First-principles data

[PBEsol on HSE06 geometries] monoclinic HfO2 (P21/c), interstitial Ru, charge -1, spin 1/2, about C1 symmetry, nucleus: Hf with 7 O at 2.04 to 2.24 Å, 4.48 Å from the atom with the most spin (remark: hardly checked against measurements for such a metal; this charge is never the stable one; the isotropic part lacks core polarization): isotropic ¹⁷⁷Hf hyperfine coupling a = 25.4 MHz, axial ¹⁷⁷Hf hyperfine coupling b (A∥ = a + 2b) = 2.28 MHz